First-principles data

crystal	theory	remark	result
a single Mo adatom on Cu(111) with Mg in a quarter of its top layer	RPBE	not checked against measurements; the added element's arrangement is assumed	adatom migration barrier for hopping in the most favourable direction 0.567 eV; E_a (exchange mechanism, adatom with surface atom) 0.707 eV
one Cu adatom on 0.25 ML S/Ru(0001)	PBEsol	not checked against measurements; the added element's arrangement is assumed	adatom migration barrier for hopping in the most favourable direction 0.220 eV